## monoclinic HfO2 in P21/c, Ca on Hf's site next to F on O's site, charge 0, spin 1/2, on the O site with 3 Hf at a mean 2.08 Å, about C1 symmetry, nucleus: O with 2 Hf at 2.04 to 2.12 Å, 1 O at 2.13 Å and 1 Ca at 2.35 Å, with the most spin
r²SCAN on HSE06 geometries results
remark: this charge is never the stable one
¹⁷O nuclear quadrupole coupling e²Qq/h: -9.70 MHz
Voronoi spin population of the atom: 0.574 electrons

## one selenium atom on free-standing monolayer hexagonal BN with a 21.8° tilt boundary made of pentagons and heptagons, with B–B bonds, site reached on arriving from below, the relaxed defect's two sides being inequivalent and one designated upper
HSE06-D3(BJ) on r²SCAN+rVV10 geometries results
remark: the gap may be that of the cell's other boundary
calculated electronic bandgap at the Gamma point (periodic sheet, 96 atoms): 3.58 eV